Simulation summary

[rev-vdW-DF2] the reaction hfac* → CHC(CF3)O* + CF3CO* on Ir(100), hfac: hexafluoroacetylacetonate: breaking C–C bond length in the transition state = 2.03 Å, transition-state imaginary-mode wavenumber with immobile slab atoms, sign dropped = 191 1/cm, net Bader charge on the adsorbate in the activated complex = -0.99 e, zero-point energy correction to the forward activation energy = -0.05 eV
[HSE06 on r²SCAN geometries] amorphous indium zinc oxide with an atomic In:Zn ratio of 1:5, In atom (bonded to 6 O at 2.13 to 2.29 Å), pristine, quenched model 5 (remark: such values missed their lab check, which had only other elements; a learned potential made the glass): ¹¹⁵In quadrupolar coupling constant C_Q = 174 MHz
[DFT-r2SCAN] Ti-doped Zn2SnO4 (P4122) with 6.25% of the Sn sites substituted (7.7×10²⁰ cm⁻³), regularly spaced neutral dopants, constrained to the pristine r2SCAN cell, no SO coupling (remark: not checked against measurements): rms electron–impurity matrix element times supercell volume at momentum transfer 0.63 Å⁻¹, 1.11 eV from the band edge = 57 eV Å³
[HSE06-D3(BJ)//r²SCAN+rVV10] α-quartz SiO2(0001) with 9.7 geminal silanols per nm², etch step (*O)SiF3 + ClF3(g) → *OClF2 + SiF4(g) (ClF3 breaking the last Si-O back bond; once the site has reacted with 1 HF), 1.44 nm² cell (remark: r2SCAN+rVV10 missed its lab check on barriers; a lower path may exist): E(TS) − E(adsorbed reactants) = 1.44 eV, TS energy relative to isolated reactants = 1.12 eV, energy barrier for the back reaction from the adsorbed product complex = 1.09 eV
[r²SCAN on HSE06 geometries] MgO (Fm-3m), Ti on Mg's site next to a vacancy of Mg, charge +2, spin 1, about C2v symmetry, nucleus: O with 6 Mg at 2.08 to 2.14 Å, 2.94 Å from the atom with the most spin, mean of 2 alike (remark: HSE06, which gave the structure, may spread the hole too far): ¹⁷O quadrupolar coupling constant CQ = -0.88 MHz, net spin within the atom's Voronoi cell = 0.041 electrons
[HSE06 ΔSCF on r²SCAN geometries] amorphous In-Ga-Zn oxide (In:Ga:Zn = 3:1:1), Zn atom (neighbours O at 1.89, 1.94, 1.96 and 2.06 Å; nearest metal In at 2.97 Å; 2.29 Å from the defect) at interstitial H (charge +1; as a hydroxyl; nearest metals Zn at 2.3 Å, Zn at 2.5 Å, In at 2.6 Å, In at 2.8 Å and In at 2.8 Å) (remark: not checked against measurements; a learned potential made the glass; includes a lasting rearrangement of the glass; without the cell's charged background, about 0.2 eV higher per unit of positive charge): Zn 2p core-level binding energy shift relative to the Zn average in the defect-free film = 0.22 eV
[HSE06 on r²SCAN geometries] amorphous indium gallium oxide with an atomic In:Ga ratio of 1:1, Ga atom (bonded to 4 O; 3.32 Å from the defect) at an O vacancy holding two H (charge 0; as two H on metals; the missing O was bonded to 3 In and 1 Ga; nearest metals In at 1.9 Å, In at 2.1 Å, Ga at 2.4 Å, In at 2.5 Å and In at 3.9 Å) (remark: such values missed their lab check; a learned potential made the glass): ⁷¹Ga C_Q = -27.3 MHz
[r²SCAN molecular dynamics] aminated m-HfO2(001) bearing 3.8 μ-NH2 and 3.8 μ-OH per nm², recoil ejection of H from the surface, outermost H coordinated to 1 N of the surface, one run after a 5.673 eV kick straight out along the normal, lateral cell area 1.06 nm², 0 K: H kinetic energy perpendicular to the surface at 1.75 fs = 3.67 eV, H kinetic energy perpendicular to the surface at 4.16 fs = 1.44 eV, H kinetic energy perpendicular to the surface at 7.81 fs = 0.58 eV, H kinetic energy perpendicular to the surface at 13.73 fs = 0.29 eV, H kinetic energy perpendicular to the surface at 20.73 fs = 0.24 eV, H kinetic energy perpendicular to the surface at 28.01 fs = 0.23 eV
[r²SCAN+rVV10] single Au adatom on the Rh(111) surface (remark: this method missed its lab check on barriers; the slab's magnetism may be an artefact): lowest-barrier direction's hop activation energy = 0.131 eV
[harmonic transition-state theory on rev-vdW-DF2] RuCl2(CO)3* → RuCl(CO)3* + Cl* on the Al-terminated RuAl(100) surface with 5.6 CH3/nm² preadsorbed, in-plane cell area 1.07 nm² (remark: this method missed its lab check on clean surfaces' barriers; the layer rearranges into a higher form than its reference, and a lower one may exist; any barrier to entering the layer is left out; may be too fast, as any rise to the separated fragments isn't counted): log10 of the reactive sticking coefficient at 300 °C, neglecting site blocking by the layer = 0.0
[r²SCAN+rVV10 on r²SCAN geometries] Si(111), with one H on each top Si atom, after 7.8 exchanges per nm² of H for Cl, one impact of a neutral 25 eV Ar atom, incident along the normal, on a line that passes 1.72 Å from Cl 2.1 Å above the top and 1.72 Å from Si at the top, slab at 0 K (remark: not checked against measurements; one trajectory, not a mean): lasting energy change of the relaxed slab holding the Ar and whatever left it, at rest, relative to the untouched slab and the free projectile = 6.44 eV
[r²SCAN+rVV10] one Mg adatom on free-standing monolayer 1T-PtSe2 with one Pt vacancy, initial adsorption site, atom arriving from below: QTAIM charge of Mg = 1.55 e, Hirshfeld spin moment of Mg = 0.04 Bohr magnetons, total magnetic moment = 2 Bohr magnetons, nearest-neighbor Mg–Pt distance = 2.51 Å, nearest-neighbor Mg–Se distance = 2.55 Å
[PBEsol ΔSCF on r²SCAN geometries] beta-Si3N4, Hf_Si-Ge_Si pair, charge -2, atom: Hf with 6 N at 1.92 to 2.71 Å, part of the defect (remark: such values missed their lab check, which had only other elements; the frozen core may make Hf's shifts 10 to 20% too large): Hf 4f XPS chemical shift vs. Hf on the Si site (q = 0) = -1.15 eV
[PBEsol on rescaled r²SCAN geometries] added chlorine atom in amorphous Mo2C, single periodic cell, energetically preferred site, surrounded by Mo at 2.35, 2.40, 2.42, 2.47, 2.52 Å, static energies without ZPE (remark: not checked against measurements; a site's energy may be too low, if the glass itself settled; a most stable site has a host atom moved to another place, and a lower one may have been missed; a learned potential made the glass): solution energy per atom at the energetically most favourable site, relative to Cl2(g) = 0.15 eV
[r²SCAN+rVV10] Ag adatom on Ag(111), 1.5% biaxial tension (remark: not checked against measurements): lowest-barrier direction's hop activation energy = 0.066 eV
[harmonic transition-state theory on optB88-vdW//rev-vdW-DF2] the reaction HCOOH* → COOH* + H* on Mo(110) precovered with 1.7 (CH3)3CN per nm², 1.75 nm² cell (remark: the same calculation in rev-vdW-DF2 missed its lab check on clean surfaces' barriers): decadic logarithm of the forward rate coefficient in s⁻¹ at 200 °C = 10.2, decadic logarithm of the forward rate coefficient in s⁻¹ at 300 °C = 10.8, decadic logarithm of the forward rate coefficient in s⁻¹ at 400 °C = 11.2, log10 kb (s⁻¹ per site, unit coverages) at 300 °C = 5.1
[r²SCAN with half a core hole] amorphous indium gallium oxide with an atomic In:Ga ratio of 1:5, O atom (neighbours Ga at 1.83 Å (which has 4 O), Ga at 2.01 Å (5 O), In at 2.24 Å (5 O); 3.27 Å from the defect) at an O vacancy (charge 0; the missing O was bonded to 2 In and 2 Ga; nearest metals In at 2.0 Å, In at 2.0 Å, Ga at 2.1 Å, Ga at 2.5 Å and Ga at 3.1 Å), broadening width 1 eV, energies corrected to reproduce the experimental peak in ZnO (remark: such values missed their lab check; a learned potential made the glass): O K-edge XANES onset energy at σ = 0.25 Mb = 531.74 eV, center of mass of the O K-edge XAS spectrum between 528 and 548 eV = 538.72 eV, location of the 1st of 2 maxima in the O K-edge absorption cross-section = 534.4 eV, E_peak (O K-edge XAS, 2nd of 2 peaks) = 540.3 eV
[DFT-r2SCAN] GaN, Be_Ga-As_N pair, charge state +1: average Bader charge of 3 N atoms 4.2 Å from the defect center = -1.60 e, Q_N (Bader, single atom at r = 4.4 Å from the defect centre) = -1.58 e, Q_N (Bader, single atom at r = 5.2 Å from the defect centre) = -1.59 e
[harmonic transition-state theory on optB88-vdW//rev-vdW-DF2] reaction Al(CH3CH(CH2)CH3)I2* → AlI2* + CH3CH(CH2)CH3* on Al/Cu-terminated θ-CuAl2(101) (remark: the same calculation in rev-vdW-DF2 missed its lab check on barriers): decadic logarithm of the forward rate coefficient in s⁻¹ at 200 °C = 4.9, decadic logarithm of the forward rate coefficient in s⁻¹ at 300 °C = 6.2, decadic logarithm of the forward rate coefficient in s⁻¹ at 400 °C = 7.1, log10 kb (s⁻¹ per site, unit coverages) at 300 °C = 9.0, log10 of the probability of reaction per surface impingement from the gas at 300 °C = 0.0
[DFT-r2SCAN] SiC (P63mc), N on Si's site at the C core of the Frank partial of vacancy type, 4H polytype, Burgers vector 1/4[0001], line along ⟨11-20⟩, fault plane (0001), lowest core structure found, one defect per 12.3 Å of line (remark: this method missed its lab check in Si; the clean core has a lower form, which was corrected for): defect–dislocation interaction energy, attraction counted as positive, Fermi energy 0.57 eV above the valence band edge = 3.92 eV, defect–dislocation interaction energy, attraction counted as positive, Fermi energy 1.74 eV above the valence band edge = 4.04 eV
[DFT (LDA)] rock salt AlN with Be on 8.33% of the cation sites and Ge on 8.33% of the cation sites, stress-free, one quasi-random Al40Be4Ge4N48 cell (remark: the same calculation in r2SCAN+rVV10 missed its lab check): E − Ewz = 286.1 meV per formula unit
[r²SCAN+rVV10//rev-vdW-DF2] SiH3Cl* → SiH2Cl* + H* on the Ni-terminated (100) surface of δ-Ni2Si (b < a < c setting) with 5.7 CO/nm² preadsorbed, in-plane cell area 1.05 nm² (remark: the same calculation in rev-vdW-DF2 missed its lab check on clean surfaces' barriers; the layer rearranges into a higher form than its reference, and a lower one may exist; it may split as it lands): activation barrier relative to the adsorbed reactant = 0.03 eV
[DFT-r2SCAN] amorphous gallium zinc oxide with an atomic Ga:Zn ratio of 1:1, Zn atom (bonded to 5 O at 1.98 to 2.25 Å), pristine, quenched model 4 (remark: such values missed their lab check; a learned potential made the glass): zinc-67 quadrupolar coupling C_Q = 13.7 MHz, asymmetry parameter η of the electric field gradient tensor = 0.79
[ωB97M-V/SMD//B3LYP-D4] HF-mediated scission of the Si–O bond of Si(C6H5)(OH)2-OSiH3, a cluster model of a low-κ film or a silane monolayer, in water, 1 M etchant, 3 more waters treated explicitly, associative channel (remark: this method missed its lab check): product complex (PC) electronic energy relative to infinitely separated reactants = -54.2 kJ/mol
[LAK on r²SCAN geometries] non-crystalline In–Ga–Zn oxide with [In]:[Ga]:[Zn] = 4:1:1, In atom (with a share of the trapped electrons; neighbours O at 2.16, 2.18, 2.30 and 2.50 Å; nearest metal Ga at 2.78 Å; 3.07 Å from the defect) at an O vacancy holding one H (charge -1; as H on metal; the missing O was bonded to 3 In; nearest metals In at 2.0 Å, In at 2.1 Å, In at 2.3 Å, In at 3.1 Å and In at 3.3 Å) (remark: such values missed their lab check, which had only other elements; a learned potential made the glass; metals trap two of the electrons, and in HSE06 such forms are almost never as stable as charge +1; includes a lasting rearrangement of the glass): ¹¹⁵In quadrupolar coupling constant C_Q = -295 MHz, asymmetry parameter η of the electric field gradient tensor = 0.34
[DFT-r2SCAN] amorphous In-Ga-Zn oxide (In:Ga:Zn = 1:3:6), O atom (bonded to 2 Ga and 1 Zn; 2.93 Å from the defect) at interstitial H (charge -1; as H on metal; nearest metals Zn at 1.6 Å, Zn at 1.8 Å, Ga at 2.5 Å, Zn at 3.1 Å and Zn at 3.3 Å) (remark: not checked against measurements; a learned potential made the glass; usually not the lowest form at this charge; without the cell's charged background, about 0.2 eV higher per unit of positive charge; with the core hole its sign may differ): O 1s binding energy shift in the initial-state approximation, relative to the O mean in the pristine film = -0.15 eV, initial-state chemical shift of the O 1s XPS binding energy from the same atom's defect-free value = 0.25 eV
[HISS] unbroken Si–O bond near the interface of nitrided SiO2 on (001) silicon, 0.9 Å into the amorphous SiO2 from interface 1, total charge 0, reaction: among the atoms of Si-O + H2O, a step that breaks O-H and forms Si-O and O-H (remark: one path at one site in one model; not checked against measurements): FS energy referenced to the separated reactants, neutral site and gas-phase H2O = 1.57 eV
[r²SCAN+rVV10] hydroxylated rutile SnO2(110), with 4.7 terminal OH and 4.7 bridging OH per nm², reaction O-H* + SnCl2 → O-SnCl* + HCl (first ligand exchange), 1.29 nm² cell (remark: sensitive to the slab's thickness): d(H–Cl) at the TS (bond formed) = 1.37 Å, d(Sn–O) at the TS (bond formed) = 2.08 Å, R(O-H) in the transition-state geometry, bond broken = 1.55 Å, R(Sn-Cl) in the transition-state geometry, bond broken = 3.07 Å, lower bound on the imaginary frequency of the transition state = 99 1/cm
[r²SCAN on r²SCAN+rVV10 geometries] P-3m1 hexagonal La2O3 (0001) film, free-standing, 6 cation layers, hkl for a, b, c = 3.9, 3.9, 6.1 Å, (2×2) lateral supercell, no adsorbates, 2 Sr_La and 1 V_O in each 53 Å² surface cell, dopants mid-film (remark: not checked against measurements): solution energy (taking up rock-salt SrO and giving off hexagonal La2O3) = 0.635 eV per Sr, absolute difference in vacuum-level step between the doped and undoped films = 0.21 eV
[r²SCAN ΔSCF] metal-insulator-metal stack (monoclinic HfO2(010), Mo(110) electrodes, O excess of 5.6 atoms/nm²), Hf atom (bonded to 7 O at 1.98 to 2.31 Å; bonded to the added O; 2.7 Å into the monoclinic HfO2(010) from the electrode's outer plane) at interstitial O (1.5 Å outside the electrode's outer plane) in a stack (remark: atoms' shifts narrowly missed their lab check; one small model of the interface; the oxide's binding energies are probably too high): Hf 4f chemical shift with respect to HfF4 vapour (solid's binding energy from the Fermi level, vapour's from the vacuum level) = -9.05 eV
[rev-vdW-DF2//r²SCAN+rVV10] clean r-TiO2(110), reaction Si2Cl6 → SiCl3* + SiCl3* (dissociative adsorption; SiCl3 = trichlorosilyl), A = 1.15 nm² per surface cell (remark: not checked against measurements; sensitive to the slab's thickness): ΔE_rxn from the separated reactants to the product = -1.41 eV
[LC-ωPBE-D3(BJ)/SMD//B3LYP-D4] the aqueous cleavage of the Si-H bond of Si(OH)3-H by OH⁻ with N(CH3)4⁺, 3 further explicit waters, etchant at 1 mol/L, its parts already together, associative path (remark: this method missed its lab check): Gibbs free energy of the reactant complex relative to the separated reactants at 25 °C = -14.4 kJ/mol, ΔG_TS1 relative to the sum of the isolated reactants (Si–O bond making, T = 25 °C) = 35.2 kJ/mol, G(adduct intermediate) − G(separated reactants) at 25 °C = 10.5 kJ/mol, free energy of the second transition state (Si–H bond breaking and hydrogen transfer) with respect to the isolated reactants at 25 °C = 41.1 kJ/mol, relative Gibbs energy of the post-reaction complex (25 °C, separated reactants as zero) = -94.0 kJ/mol